crystal	symmetry	system	method	volume [Å³ per atom]
CoPtNi2Si5	Imm2	+3% biaxial strain in the (001) plane	DFT (r2SCAN)	13.5